Simulation summary

interfacial Al_Si in the abrupt model of SiO2 on Si(111), 0.49·10¹⁴ at./cm² by r²SCAN (remark: a nearly equal site gives another shift; an idealized interface; this method failed its lab check) → segregation energy (from the interior of Si) -1.13 eV
Ge→Sn substitution at the NiGe(001)/Ge(001) junction interface, 1.03·10¹⁴ at./cm² by r²SCAN (remark: the contact is strongly strained; an idealized interface; this method failed its lab check) → segregation energy (from the interior of Ge) -0.54 eV, segregation energy (from the interior of NiGe) -0.56 eV, partition energy (inside NiGe less inside Ge) 0.02 eV
Sb_Si at the TiSi(101)/Si(001) interface, 0.84·10¹⁴ at./cm² by r²SCAN (remark: a nearly equal site gives another shift; an idealized interface; this method failed its lab check) → segregation energy (from the interior of Si) -0.77 eV, segregation energy (from the interior of TiSi) -1.43 eV, shift of the electron barrier (doped less clean) -0.17 eV
substitutional B on the Si site at the Ti3SiC2(0001)/4H-SiC(0001) interface, 3.05·10¹⁴ at./cm² by r²SCAN (remark: the reference site may not be converged; a lone dopant may differ; an idealized interface; this method failed its lab check on Si and Ge) → segregation energy (from the interior of 4H-SiC) -1.82 eV, segregation energy (from the interior of Ti3SiC2) -1.11 eV, partition energy (inside Ti3SiC2 less inside 4H-SiC) -0.72 eV
Sn in place of Ge or Si at the interface of Ge on Si0.25Ge0.75(001), 1.59×10¹⁴ per cm² by HSE (remark: the alloy is an ordered stand-in) → segregation energy (from the interior of Si0.25Ge0.75) -0.01 eV, segregation energy (from the interior of Ge) -0.01 eV, partition energy (inside Ge less inside Si0.25Ge0.75) 0.00 eV, shift of the band offsets (Ge less Si0.25Ge0.75) 0.00 eV
S in place of Si at the interface of Al(001) on Si(001), 0.42×10¹⁴ per cm² by r²SCAN (remark: the contact is strongly strained; the reference site may not be converged; an idealized interface; this method failed its lab check) → segregation energy (from the interior of Si) -2.72 eV
interfacial Sc occupying Ga or In lattice sites in the In0.25Ga0.75N/GaN(0001) heterostructure, 0.95·10¹⁴ at./cm² by r²SCAN (remark: a nearly equal site gives another shift) → segregation energy (from the interior of GaN) -0.01 eV, segregation energy (from the interior of In0.25Ga0.75N) -0.03 eV, shift of the band offsets (In0.25Ga0.75N less GaN) 0.03 eV
Si in place of Al or Ga at the interface of Al0.5Ga0.5As on GaAs(001), 1.56×10¹⁴ per cm² by HSE → segregation energy (from the interior of GaAs) 0.00 eV, segregation energy (from the interior of Al0.5Ga0.5As) 0.00 eV, partition energy (inside Al0.5Ga0.5As less inside GaAs) 0.00 eV
Ge→C substitution at the NiGe(001)/Ge(001) junction interface, 1.03·10¹⁴ at./cm² by HSE (remark: another sort of site lies lower; the contact is strongly strained; an idealized interface; the same calculation in r2SCAN failed its lab check) → segregation energy (from the interior of Ge) -0.72 eV, segregation energy (from the interior of NiGe) -1.62 eV, partition energy (inside NiGe less inside Ge) 0.90 eV
interfacial Fe occupying Al or Ga lattice sites in the Al0.25Ga0.75N/GaN(0001) heterostructure, 2.85·10¹⁴ at./cm² by r²SCAN → segregation energy (from the interior of GaN) -0.01 eV, segregation energy (from the interior of Al0.25Ga0.75N) 0.00 eV, partition energy (inside Al0.25Ga0.75N less inside GaN) -0.01 eV, shift of the band offsets (Al0.25Ga0.75N less GaN) 0.01 eV
Mo substituting for Ti at the C54-TiSi2(111)/Si(001) interface, 1.12·10¹⁴ at./cm² by HSE (remark: an idealized interface; the same calculation in r2SCAN failed its lab check) → segregation energy (from the interior of C54-TiSi2) -0.07 eV, shift of the electron barrier (doped less clean) -0.03 eV
Sn_Si at the TiSi(101)/Si(001) interface, 1.69·10¹⁴ at./cm² by HSE (remark: an idealized interface; the same calculation in r2SCAN failed its lab check) → segregation energy (from the interior of Si) -0.34 eV, segregation energy (from the interior of TiSi) -1.55 eV, partition energy (inside TiSi less inside Si) 1.21 eV, shift of the electron barrier (doped less clean) -0.05 eV
arsenic impurity on the Si site at a graded Si(110)/SiO2 interface, 0.8·10¹⁴ at./cm² by r²SCAN (remark: another sort of site lies lower; a nearly equal site gives another shift; an idealized interface; this method failed its lab check) → segregation energy (from the interior of Si) 0.01 eV
Se in place of Ge at the interface of NiGe(001) on Ge(001), 1.03×10¹⁴ per cm² by r²SCAN (remark: a nearly equal site gives another shift; the contact is strongly strained; the reference site may not be converged; an idealized interface; this method failed its lab check) → segregation energy (from the interior of Ge) -2.00 eV, segregation energy (from the interior of NiGe) -0.96 eV, partition energy (inside NiGe less inside Ge) -1.04 eV
S in place of Si at the interface of CoSi2(111) on Si(111), type B, 0.65×10¹⁴ per cm² by r²SCAN (remark: the contact is strongly strained; an idealized interface; this method failed its lab check) → segregation energy (from the interior of Si) -1.82 eV, segregation energy (from the interior of CoSi2) -1.20 eV
In0.5Al0.5As on In0.5Ga0.5As(001) with Cl incorporated interstitially at the interface, 1.44·10¹⁴ at./cm² by r²SCAN → segregation energy (from the interior of In0.5Ga0.5As) -0.18 eV, segregation energy (from the interior of In0.5Al0.5As) -0.06 eV, partition energy (inside In0.5Al0.5As less inside In0.5Ga0.5As) -0.12 eV, shift of the band offsets (In0.5Al0.5As less In0.5Ga0.5As) -0.04 eV
Na as an interstitial at the interface of β-Si3N4 on Si(111), 1.95×10¹⁴ per cm² by HSE (remark: another sort of site lies lower; an idealized interface; this method failed its lab check) → segregation energy (from the interior of Si) -1.98 eV, potential step from the dopant (rise of Si3N4's bands against Si's) -0.28 eV
Ge in place of Si at the interface of SiO2 on 4H-SiC(0001), 1.74×10¹⁴ per cm² by HSE (remark: an idealized interface; this method failed its lab check) → segregation energy (from the interior of 4H-SiC) -0.12 eV, potential step from the dopant (rise of SiO2's bands against SiC's) -0.02 eV
Sn in place of Si at the interface of CoSi2(110) on Si(110), 0.8×10¹⁴ per cm² by r²SCAN (remark: the contact is strongly strained; an idealized interface; this method failed its lab check) → segregation energy (from the interior of Si) -0.16 eV, segregation energy (from the interior of CoSi2) -1.06 eV
interfacial Zr_Ni in NiSi(100)/Si(111), 1.3·10¹⁴ at./cm² by r²SCAN (remark: another sort of site lies lower; the contact is strongly strained; an idealized interface; this method failed its lab check) → segregation energy (from the interior of NiSi) -1.24 eV
In_Si substitutional defect at the Si(001)-SiO2 interface, rough-interface model, 1.69·10¹⁴ at./cm² by HSE (remark: an idealized interface; this method failed its lab check) → segregation energy (from the interior of Si) -0.48 eV
interfacial gallium impurity on silicon lattice sites, epitaxial CoSi2(111) on Si(111), type B, 1.95·10¹⁴ at./cm² by HSE (remark: the contact is strongly strained; an idealized interface; the same calculation in r2SCAN failed its lab check) → segregation energy (from the interior of Si) -0.99 eV, segregation energy (from the interior of CoSi2) -0.65 eV, partition energy (inside CoSi2 less inside Si) -0.34 eV
Bi replacing As at the interface between AlAs and the GaAs(001) substrate, 1.56·10¹⁴ at./cm² by HSE → segregation energy (from the interior of GaAs) 0.00 eV, segregation energy (from the interior of AlAs) -0.33 eV, partition energy (inside AlAs less inside GaAs) 0.33 eV, shift of the band offsets (AlAs less GaAs) 0.00 eV
TiC(111) contact to 4H-SiC(0001) with interstitial Cl at the interface, 3.05·10¹⁴ at./cm² by r²SCAN (remark: a lone dopant may differ; an idealized interface; this method failed its lab check on Si and Ge) → segregation energy (from the interior of 4H-SiC) -5.99 eV, segregation energy (from the interior of TiC) -0.65 eV, partition energy (inside TiC less inside 4H-SiC) -5.33 eV, shift of the electron barrier (doped less clean) -0.26 eV